Simulation summary

Formula	Space group	Case	Theory	Remark	Result
gas-phase dissociative electron attachment e⁻ + Ir(iPr-amd)(C2H4) → Ir(C2H4) + iPr-amd⁻	-	iPr-amd: N,N'-diisopropylacetamidinato	r2SCAN-D4//ωB97X-D3(BJ)	not checked against measurements	thermodynamic threshold energy at 0 K 1.91 eV
I* + NH3* → HI* + NH2* on Al-terminated Ni2Al3(10-11)	-	-	RPBE//rev-vdW-DF2	the path's real top is probably higher; only an estimate, as no saddle converged	activation barrier from reactants adsorbed at infinite separation 2.00 eV
Ge	-	copper on a lattice site, at the measured lattice, charge 0, spin 1/2, about Cs symmetry, nucleus: Cu with 4 Ge at 2.30 to 2.38 Å, part of the defect and with the most spin	HSE	transition-metal guests' couplings missed their lab check; probably depends on the cell's size; sensitive to the k-mesh; much of the isotropic part may be the PAW potential's error; rough, as it's sensitive to the k-mesh; the orbital term is left out, and may be large	smallest-magnitude principal value of the ⁶³Cu hyperfine tensor 40.4 MHz; ⁶³Cu principal hyperfine coupling constant (intermediate in magnitude) -42.7 MHz; ⁶³Cu hyperfine A-tensor eigenvalue with the largest absolute value -115 MHz; core spin-polarization contribution to A_iso(⁶³Cu) -13.2 MHz
gaseous YCl2(NiPr2)	-	name: dichloro(diisopropylamido)yttrium	binary-encounter-Bethe (BEB) theory on Hartree-Fock orbitals with an ωB97M-V threshold	not checked against measurements	total electron ionization cross section at 50 eV 25.8 Å²; total electron ionization cross section at 70 eV 27.5 Å²; total electron ionization cross section at 100 eV 26.7 Å²; total electron ionization cross section at 200 eV 21.1 Å²; total electron ionization cross section at 500 eV 12.3 Å²; total electron ionization cross section at 1000 eV 7.47 Å²
ZrHfO4	Pc	complex formed by tantalum substituting for hafnium and magnesium substituting for hafnium, polar orthorhombic phase, Hf and Zr in alternate (001) planes, charge 0, spin 1/2, about C1 symmetry, nucleus: O with 1 Mg at 2.10 Å, 1 Hf at 2.27 Å and 1 Zr at 2.28 Å, with the most spin	r2SCAN on HSE06 geometries	in a test radical the isotropic part was over 25% off the all-electron value	isotropic hyperfine interaction with the oxygen-17 nucleus -96.5 MHz; uniaxial hyperfine constant b of the oxygen-17 nucleus (A∥ = a + 2b) -120 MHz
anatase (TiO2)	-	copper substituting for titanium, total spin moment of 3 μB in the 0 charge state and 2 μB in the -1 charge state	DD-r2SCAN	the same atoms are lower as another defect; the host itself traps this carrier about as well	acceptor ionization energy (0/-1) 1.02 eV; transition level ε(0/-1) measured down from the CBM 2.96 eV
initially bare NbN(100), after replacing 5.2 N per nm² by 3 Cl each	-	0.78 nm² cell	r2SCAN+rVV10	a rebuilt layer, which a real surface needn't reach; the slab may be too thin	mean Bader charge of lifted surface Nb bonded to 4 Cl from the added atoms, before modification 1.81 e; ⟨q_Bader⟩ after modification, lifted surface Nb bonded to 4 added Cl 1.53 e; average pre-modification Nb–N bond distance over the unbroken backbonds of lifted surface Nb coordinated to 4 added Cl 2.210 Å; mean intact Nb–N back-bond length after modification for a raised surface Nb atom bound to 4 added Cl 2.072 Å
the reaction N2H4* → NH2NH* + H* on Mo(110) precovered with 1.8 CH2CHCHCH2 per nm²	-	1.12 nm² cell	harmonic transition-state theory on optB88-vdW//rev-vdW-DF2	the same calculation in rev-vdW-DF2 missed its lab check on clean surfaces' barriers; the layer has a lower arrangement that the search missed	base-10 logarithm of the forward reaction rate constant in s⁻¹ at 200 °C 9.5; base-10 logarithm of the forward reaction rate constant in s⁻¹ at 300 °C 10.2; base-10 logarithm of the forward reaction rate constant in s⁻¹ at 400 °C 10.6; log10(k_rev/s⁻¹) at 300 °C, per site at unit coverages -2.0